| Crystal | System | Theory | Remark | Adsorption energy relative to the isolated gas-phase atom (positive = exothermic) [eV] |
|---|---|---|---|---|
| one Ir adatom on the clean monoclinic ZrO2(-111) surface | no reaction with the surface | rev-vdW-DF2 | the same calculation in r2SCAN+rVV10 missed its lab check; rests on an intact structure that is metastable against reacting with the surface | 3.27 |
| a single Pd adatom on bare wurtzite ZnO(10-10) | unreacted with the surface | DFT (PBEsol) | the same calculation in r2SCAN+rVV10 missed its lab check | 2.07 |
| a single Mn adatom on α-cristobalite SiO2(101) with 4.9 F per nm² | unreacted with the surface | rev-vdW-DF2 | the same calculation in r2SCAN+rVV10 missed its lab check | 0.14 |
| a single Nb adatom on monolayer MoSe2 | unreacted with the surface | HSE06+D3(BJ)//r2SCAN+rVV10 | the same calculation in r2SCAN+rVV10 missed its lab check | 2.44 |
| individual Fe atom on the (111) surface of Rh | no reaction with the surface | RPBE | the same calculation in r2SCAN+rVV10 missed its lab check | 3.57 |